DFT results

1. Nb4InGeN2 [P-6m2]: PBEsol lowest optical phonon at the zone centre (negative if imaginary) 76.58 cm⁻¹, resistivity from phonons at 300 K (in the basal plane) 23.25 μΩ cm, resistivity from phonons at 300 K (along c) 113.4 μΩ cm, electron-phonon coupling constant λ 0.654, electrons' mean free path at 300 K 4.551 nm